Relaxed structures from a DFT study of Ni on Ga's site at the As core of the 90° Shockley partial in GaAs (F-43m)

They can include metastable forms and reference structures, such as a clean host or a free molecule. Learned potentials proposed many of the starting structures, and made any amorphous part.

The defect in the dipole's cell (As288Ga287Ni, charge +1, net moment 2 μB), relaxed in r2SCAN:
576
Lattice="19.6274 -19.6999 0.0151 21.968 19.6999 -0.0305 0 0 16.0337" pbc="T T T"
Ga 22.721 -15.992 0.01
As 15.68 -13.53 0.01
As 22.623 -13.537 0.007
Ga 18.002 -12.707 0.011
As 10.981 -10.253 0.021
As 17.971 -10.247 0.008
Ga 20.292 -9.432 0.005
As 20.331 -6.973 0.003
Ga 22.652 -6.152 -0.002
Ga 8.598 -6.12 0.016
Ga 15.705 -6.139 0.001
As 29.562 -3.752 0.006
As 8.506 -3.66 0.016
As 22.768 -3.692 -0.002
Ga 3.81 -2.867 0.012
Ga 18.192 -2.867 0.001
As 18.531 -0.422 0.001
Ga 1.106 0.42 0.016
As 35.445 2.826 0.003
As 21.144 2.872 -0.004
As 14.356 3.003 -0.009
Ga 23.476 3.708 -0.007
Ga 37.756 3.712 -0.013
Ga 16.643 3.753 -0.003
As 30.602 6.102 0.029
As 16.71 6.187 0.004
As 23.583 6.163 -0.002
Ga 19.004 6.992 -0.002
Ga 25.913 6.974 0.002
Ga 32.939 6.956 -0.001
As 19.022 9.438 0.002
As 25.948 9.436 -0.002
Ga 14.427 10.207 0.024
Ga 21.32 10.265 -0.006
Ga 28.274 10.259 0.01
As 21.279 12.721 -0.01
As 28.248 12.725 -0.006
Ga 16.682 13.465 -0.013
Ga 23.583 13.543 -0.013
As 23.473 16 -0.023
Ga 18.846 16.799 -0.021
As 3.454 -0.414 0.069
Ga 7.901 0.415 0.062
Ga 30.587 3.615 0.083
As 14.396 12.644 0.064
Ga 31.87 -3.02 0.21
Ga 13.895 0.62 0.255
As 32.429 -0.63 0.723
Ga 11.635 0.615 1.312
As 34.722 -0.619 1.741
Ga 12.179 -6.055 1.946
As 12.239 -3.569 1.856
As 28.791 -0.48 1.944
Ga 24.33 0.425 1.93
As 10.967 2.934 1.896
Ga 8.702 7.013 1.946
As 16.981 -16.815 2.01
Ga 19.285 -15.982 2.014
As 19.17 -13.531 2.012
As 26.044 -13.503 1.988
Ga 14.472 -12.743 2.016
Ga 21.475 -12.712 2.009
As 14.468 -10.26 2.009
As 21.441 -10.258 2.006
As 28.306 -10.257 1.988
Ga 30.615 -9.506 1.999
Ga 9.818 -9.393 2.029
Ga 16.803 -9.432 2.014
Ga 23.743 -9.433 2.005
As 30.604 -7.082 2.003
As 16.844 -6.963 2.018
As 23.773 -6.981 2.004
As 9.829 -6.9 2.016
Ga 19.183 -6.151 2.01
Ga 26.079 -6.177 1.996
As 5.023 -3.671 2.025
As 19.309 -3.691 2.016
As 26.169 -3.72 1.996
Ga 35.102 -3.038 2.008
Ga 21.648 -2.859 2
Ga 28.473 -2.939 2.009
Ga 14.681 -2.812 1.981
As 21.974 -0.41 1.983
Ga 17.495 0.422 2.026
Ga 39.272 0.433 1.969
As 4.236 2.874 1.999
As 17.717 2.874 2.003
As 24.639 2.872 1.986
Ga 34.155 3.573 2.008
Ga 20.023 3.702 2.002
Ga 27.012 3.666 1.996
Ga 6.489 3.759 1.96
Ga 13.21 3.826 1.968
As 27.09 6.136 1.999
As 34.102 6.074 1.994
As 13.266 6.246 1.998
As 20.128 6.156 2.003
Ga 29.437 6.941 2.04
Ga 15.574 6.986 2.009
Ga 22.437 6.988 2.002
As 15.579 9.42 2.024
As 22.471 9.446 2.001
As 29.463 9.429 2.013
Ga 17.869 10.242 2.007
Ga 24.787 10.269 2.001
As 17.826 12.689 2.005
As 24.759 12.731 1.995
Ga 20.113 13.525 1.995
Ga 27.078 13.566 2
As 20.003 15.978 1.983
Ga 22.283 16.816 1.98
As 21.962 19.273 1.982
Ga 32.888 -6.305 2.113
Ga 7.343 -2.799 2.061
As 15.195 -0.397 2.062
Ga 4.639 0.428 2.061
As 31.709 2.77 2.137
As 32.851 -3.874 2.237
As 7.027 -0.343 2.199
Ga 31.034 0.394 2.453
As 11.756 -0.361 3.647
Ga 11.18 -2.756 3.914
As 38.076 -0.429 3.913
Ga 27.648 0.401 3.9
Ga 35.691 0.415 3.877
Ga 9.858 3.807 3.927
As 9.845 6.235 3.944
As 20.437 -16.823 4.017
Ga 22.727 -15.99 4.019
As 15.676 -13.542 4.015
As 22.617 -13.541 4.013
Ga 17.999 -12.716 4.014
Ga 24.908 -12.719 4.007
As 10.983 -10.263 4.026
As 17.972 -10.257 4.013
As 24.866 -10.274 4.007
Ga 27.161 -9.479 3.998
Ga 13.306 -9.389 4.006
Ga 20.292 -9.44 4.011
As 20.331 -6.982 4.01
As 27.159 -7.046 4.005
As 13.327 -6.898 3.984
Ga 29.467 -6.336 4.013
Ga 22.645 -6.154 4.006
Ga 15.685 -6.109 4.02
Ga 8.672 -6.01 4.026
As 29.459 -3.923 4.001
As 36.234 -3.768 4.032
As 22.763 -3.699 4.003
As 15.78 -3.641 4.029
As 8.695 -3.499 4.029
Ga 3.784 -2.88 4.018
Ga 25.078 -2.878 3.998
Ga 18.164 -2.849 4.016
As 3.446 -0.424 4.017
As 25.348 -0.424 3.972
Ga 1.124 0.424 3.995
Ga 20.872 0.422 4.018
As 28.151 2.825 4.024
As 14.287 2.884 3.959
As 21.156 2.872 4.002
As 35.416 2.857 3.995
As 7.574 2.996 3.987
Ga 16.586 3.691 4.002
Ga 23.489 3.703 3.995
Ga 37.753 3.701 3.977
As 16.68 6.143 4.012
As 23.596 6.164 4
Ga 32.941 6.943 4.008
Ga 12.135 7.02 4.003
Ga 18.981 6.965 4.006
Ga 25.928 6.984 4.001
As 12.127 9.445 4.009
As 19.009 9.416 4.007
As 25.97 9.455 4
Ga 14.437 10.195 4.037
Ga 21.307 10.252 4.005
Ga 28.301 10.296 4.009
As 21.268 12.707 4
As 28.305 12.782 3.998
Ga 16.685 13.482 4.019
Ga 23.571 13.532 3.996
As 23.454 15.987 3.987
Ga 18.848 16.818 3.98
As 18.518 -0.405 4.068
Ga 14.056 0.414 4.051
Ga 30.571 3.61 4.132
As 30.597 6.096 4.072
As 14.419 12.622 4.079
Ga 31.669 -3.048 4.242
Ga 8.058 0.61 4.273
As 31.153 -0.642 4.771
Ga 10.313 0.606 5.337
As 28.851 -0.629 5.76
As 34.776 -0.482 5.925
Ga 39.247 0.421 5.927
As 10.942 2.927 5.909
As 16.958 -16.824 6.016
Ga 19.27 -15.994 6.02
As 19.16 -13.539 6.022
As 26.044 -13.502 6.024
Ga 14.509 -12.701 6.019
Ga 21.468 -12.721 6.02
As 21.432 -10.266 6.018
As 28.308 -10.259 6.003
As 14.486 -10.233 6.007
Ga 30.609 -9.482 6.031
Ga 9.818 -9.397 6.03
Ga 16.818 -9.422 6.015
Ga 23.734 -9.444 6.011
As 30.602 -7.055 6.046
As 16.858 -6.962 6.011
As 23.759 -6.995 6.014
As 9.829 -6.904 6.028
Ga 19.193 -6.15 6.014
Ga 26.065 -6.207 6.014
Ga 12.175 -6.056 6.007
As 26.129 -3.761 6.012
As 4.999 -3.7 6.014
As 19.319 -3.694 6.009
As 12.229 -3.565 6.002
Ga 28.429 -3.035 5.99
Ga 21.657 -2.864 6.01
Ga 35.075 -2.946 6.018
Ga 7.309 -2.821 6.014
As 21.985 -0.417 6.016
Ga 4.475 0.425 6.047
Ga 24.306 0.437 5.997
As 4.232 2.882 6.01
As 17.698 2.867 6.01
As 24.621 2.881 6.008
Ga 13.231 3.725 5.973
Ga 20.018 3.69 6.004
Ga 26.979 3.693 6.002
Ga 34.235 3.69 6.038
Ga 6.497 3.76 6.017
As 20.123 6.148 6.008
As 13.254 6.174 5.995
As 27.079 6.156 6.014
As 34.155 6.153 6.011
Ga 8.707 7.006 5.965
Ga 15.555 6.963 6.018
Ga 22.436 6.977 6.004
Ga 29.422 6.969 6.049
As 15.572 9.403 6.039
As 22.469 9.435 6.006
As 29.457 9.447 6.022
Ga 17.867 10.222 6.012
Ga 24.784 10.255 6.004
As 17.833 12.668 6.013
As 24.751 12.716 5.998
Ga 20.112 13.529 6.004
Ga 27.067 13.544 5.996
As 20.003 15.987 5.99
Ga 22.286 16.825 5.99
As 21.974 19.285 5.964
Ga 32.896 -6.294 6.095
Ga 14.641 -2.784 6.055
As 6.765 -0.406 6.096
Ga 17.332 0.424 6.068
As 32.864 -3.86 6.173
As 14.934 -0.332 6.194
As 31.909 2.822 6.151
Ga 32.549 0.44 6.461
As 10.193 -0.392 7.653
Ga 10.822 -2.784 7.914
As 25.507 -0.423 7.938
Ga 27.903 0.408 7.897
Ga 35.928 0.39 7.881
Ga 9.872 3.776 7.928
As 20.431 -16.823 8.026
Ga 22.721 -15.992 8.026
As 15.68 -13.53 8.027
As 22.623 -13.537 8.023
Ga 18.002 -12.707 8.028
Ga 24.905 -12.676 8.016
As 10.982 -10.253 8.038
As 17.971 -10.247 8.025
As 24.881 -10.235 8.016
Ga 13.315 -9.416 8.015
Ga 20.292 -9.432 8.023
Ga 27.186 -9.435 8.009
As 20.332 -6.973 8.025
As 27.208 -6.989 8.022
As 13.355 -6.941 7.991
Ga 22.653 -6.151 8.022
Ga 8.598 -6.121 8.033
Ga 15.705 -6.139 8.017
As 29.559 -3.751 8.038
As 36.224 -3.795 8.006
As 8.506 -3.66 8.033
As 15.83 -3.681 8.013
As 22.769 -3.692 8.019
Ga 3.81 -2.867 8.029
Ga 18.192 -2.867 8.018
Ga 25.091 -2.865 8.013
As 18.531 -0.422 8.017
As 38.225 -0.437 7.965
Ga 1.106 0.42 8.032
Ga 20.856 0.424 8.001
As 28.188 2.85 7.984
As 35.445 2.826 8.02
As 7.626 2.887 7.999
As 21.144 2.872 8.012
As 14.356 3.002 8.008
Ga 23.476 3.708 8.01
Ga 37.756 3.712 8.005
Ga 16.643 3.752 8.014
As 30.602 6.103 8.048
As 9.839 6.208 7.964
As 16.71 6.186 8.022
As 23.583 6.163 8.014
Ga 12.134 6.99 8
Ga 19.004 6.992 8.014
Ga 25.913 6.974 8.018
Ga 32.939 6.957 8.017
As 12.127 9.424 8.013
As 19.023 9.438 8.019
As 25.948 9.436 8.015
Ga 14.427 10.207 8.044
Ga 21.32 10.265 8.01
Ga 28.274 10.258 8.026
As 21.279 12.72 8.007
As 28.248 12.725 8.01
Ga 16.679 13.464 8.013
Ga 23.583 13.543 8.004
As 23.473 16 7.995
Ga 18.846 16.798 7.997
Ga 29.517 -6.21 8.064
As 3.454 -0.414 8.086
Ga 7.901 0.415 8.08
Ga 30.588 3.616 8.102
As 14.392 12.643 8.092
Ga 31.868 -3.022 8.234
Ga 13.895 0.619 8.271
As 32.429 -0.63 8.741
Ga 11.635 0.614 9.329
As 34.722 -0.619 9.757
As 12.239 -3.569 9.873
Ga 24.329 0.425 9.949
As 10.967 2.933 9.914
As 16.982 -16.815 10.028
Ga 19.286 -15.982 10.031
As 19.171 -13.53 10.029
As 26.045 -13.502 10.005
Ga 14.472 -12.744 10.033
Ga 21.477 -12.711 10.026
As 14.468 -10.261 10.026
As 21.443 -10.257 10.024
As 28.309 -10.255 10.009
Ga 30.608 -9.474 10.029
Ga 9.817 -9.393 10.046
Ga 16.803 -9.432 10.031
Ga 23.746 -9.431 10.024
As 16.843 -6.963 10.035
As 23.782 -6.982 10.027
As 9.829 -6.9 10.033
Ga 19.182 -6.152 10.028
Ga 26.097 -6.179 10.037
Ga 12.178 -6.055 9.962
As 5.023 -3.671 10.042
As 19.308 -3.691 10.033
As 26.174 -3.723 10.017
Ga 35.1 -3.039 10.027
Ga 21.647 -2.859 10.019
Ga 14.681 -2.813 9.997
As 28.794 -0.488 9.966
As 21.973 -0.41 10
Ga 17.495 0.421 10.043
Ga 39.273 0.433 9.986
As 4.236 2.875 10.016
As 17.717 2.874 10.02
As 24.638 2.872 10.003
Ga 34.154 3.573 10.026
Ga 20.023 3.701 10.019
Ga 27.012 3.666 10.014
Ga 6.489 3.76 9.977
Ga 13.211 3.823 9.988
As 27.089 6.136 10.017
As 34.102 6.074 10.012
As 13.269 6.24 10.019
As 20.128 6.156 10.019
Ga 8.703 7.015 9.964
Ga 15.575 6.987 10.026
Ga 22.437 6.988 10.019
As 15.579 9.42 10.043
As 22.472 9.445 10.017
As 29.463 9.43 10.03
Ga 17.869 10.24 10.024
Ga 24.787 10.269 10.017
As 17.829 12.688 10.024
As 24.761 12.731 10.012
Ga 20.114 13.524 10.013
Ga 27.079 13.566 10.017
As 20.003 15.978 10.001
Ga 22.284 16.817 9.997
As 21.963 19.274 9.999
As 30.549 -7.045 10.113
Ga 32.856 -6.311 10.14
Ga 28.486 -2.954 10.059
Ga 7.343 -2.799 10.077
As 15.196 -0.398 10.078
Ga 4.639 0.429 10.078
Ga 29.437 6.942 10.057
As 7.027 -0.344 10.216
As 31.709 2.768 10.155
As 32.85 -3.879 10.257
Ga 31.034 0.391 10.473
As 11.757 -0.362 11.665
Ga 11.181 -2.757 11.93
As 38.075 -0.429 11.93
Ga 27.647 0.398 11.916
Ga 35.69 0.414 11.893
Ga 9.858 3.806 11.944
As 20.44 -16.819 12.034
Ga 22.73 -15.986 12.036
As 15.677 -13.542 12.032
As 22.623 -13.535 12.03
Ga 18 -12.716 12.031
Ga 24.916 -12.711 12.024
As 10.982 -10.263 12.043
As 17.973 -10.257 12.03
As 24.878 -10.262 12.024
Ga 13.305 -9.389 12.023
Ga 20.292 -9.439 12.028
Ga 27.176 -9.445 12.014
As 20.331 -6.982 12.027
As 27.259 -7.009 12.021
As 13.326 -6.899 12.001
Ni 29.469 -6.33 12.037
Ga 22.647 -6.155 12.024
Ga 15.683 -6.109 12.037
Ga 8.672 -6.01 12.043
As 29.46 -4.03 12.018
As 36.234 -3.769 12.048
As 22.763 -3.699 12.02
As 15.779 -3.641 12.046
As 8.695 -3.499 12.045
Ga 3.785 -2.879 12.035
Ga 25.079 -2.881 12.014
Ga 18.163 -2.849 12.033
As 3.446 -0.423 12.034
As 25.347 -0.426 11.989
Ga 1.126 0.426 12.012
Ga 20.872 0.423 12.035
As 28.151 2.823 12.042
As 14.289 2.879 11.975
As 21.155 2.873 12.019
As 35.416 2.857 12.012
As 7.573 2.996 12.004
Ga 16.586 3.691 12.019
Ga 23.489 3.703 12.012
Ga 37.754 3.7 11.995
As 16.682 6.143 12.029
As 9.845 6.235 11.961
As 23.596 6.164 12.017
Ga 32.941 6.943 12.025
Ga 12.135 7.023 12.019
Ga 18.982 6.964 12.022
Ga 25.927 6.985 12.018
As 12.126 9.448 12.025
As 19.011 9.415 12.023
As 25.969 9.456 12.017
Ga 21.308 10.251 12.021
Ga 28.3 10.297 12.026
As 21.271 12.707 12.017
As 28.306 12.783 12.015
Ga 16.681 13.48 12.035
Ga 23.573 13.532 12.013
As 23.455 15.987 12.003
Ga 18.848 16.819 11.997
As 18.518 -0.405 12.085
Ga 14.058 0.412 12.068
Ga 30.57 3.61 12.148
As 30.597 6.096 12.089
Ga 14.435 10.199 12.054
As 14.413 12.626 12.096
Ga 31.645 -3.073 12.256
Ga 8.059 0.61 12.29
As 31.15 -0.66 12.784
Ga 10.314 0.606 13.352
As 28.846 -0.644 13.77
As 34.775 -0.483 13.942
Ga 39.247 0.421 13.944
As 10.943 2.927 13.925
As 16.959 -16.823 14.033
Ga 19.271 -15.993 14.037
As 19.161 -13.539 14.038
As 26.045 -13.501 14.041
Ga 14.508 -12.703 14.036
Ga 21.469 -12.72 14.037
As 21.434 -10.265 14.034
As 28.311 -10.255 14.016
As 14.485 -10.234 14.023
Ga 30.604 -9.451 14.033
Ga 9.818 -9.397 14.047
Ga 16.817 -9.423 14.032
Ga 23.736 -9.443 14.025
As 16.856 -6.962 14.027
As 23.768 -6.996 14.024
As 30.558 -7.019 13.975
As 9.829 -6.904 14.045
Ga 19.191 -6.151 14.029
Ga 26.082 -6.212 14.006
Ga 12.175 -6.056 14.024
As 26.132 -3.766 14.024
As 5 -3.699 14.031
As 19.317 -3.694 14.026
As 12.229 -3.565 14.02
Ga 28.437 -3.057 13.982
Ga 21.655 -2.864 14.025
Ga 35.072 -2.948 14.032
Ga 7.309 -2.821 14.03
As 21.984 -0.417 14.032
Ga 24.306 0.437 14.012
As 4.232 2.883 14.027
As 17.698 2.867 14.027
As 24.621 2.881 14.024
Ga 13.233 3.723 13.987
Ga 20.018 3.69 14.021
Ga 26.978 3.695 14.018
Ga 6.497 3.761 14.034
As 20.123 6.148 14.026
As 13.256 6.17 14.007
As 27.078 6.157 14.03
As 34.154 6.15 14.028
Ga 8.708 7.009 13.98
Ga 15.556 6.964 14.034
Ga 22.435 6.977 14.021
As 22.469 9.435 14.023
As 29.457 9.448 14.039
Ga 17.867 10.222 14.028
Ga 24.784 10.256 14.021
As 17.836 12.667 14.026
As 24.752 12.716 14.016
Ga 20.114 13.53 14.018
Ga 27.068 13.544 14.014
As 20.004 15.988 14.006
Ga 22.286 16.826 14.006
As 21.974 19.286 13.98
Ga 32.869 -6.302 14.105
Ga 14.641 -2.784 14.072
As 6.765 -0.405 14.113
Ga 4.476 0.426 14.063
Ga 17.332 0.424 14.085
Ga 34.233 3.686 14.054
Ga 29.421 6.97 14.065
As 15.573 9.403 14.054
As 32.862 -3.865 14.186
As 14.935 -0.333 14.211
As 31.906 2.816 14.165
Ga 32.545 0.431 14.471
As 10.193 -0.391 15.669
Ga 10.822 -2.784 15.931
Ga 27.901 0.407 15.906
Ga 35.927 0.39 15.898
Ga 9.872 3.777 15.943
As 20.431 -16.824 16.043
Ga 24.905 -12.676 16.033
As 24.881 -10.235 16.032
Ga 13.315 -9.416 16.032
Ga 27.185 -9.435 16.02
As 27.208 -6.989 16.027
As 13.355 -6.941 16.008
Ga 29.519 -6.212 16.026
As 36.224 -3.794 16.02
As 15.831 -3.681 16.03
Ga 25.09 -2.867 16.022
As 25.506 -0.424 15.953
As 38.225 -0.437 15.981
Ga 20.855 0.424 16.018
As 28.187 2.849 15.997
As 7.627 2.887 16.016
As 9.839 6.209 15.979
Ga 12.134 6.99 16.004
As 12.128 9.424 16.012
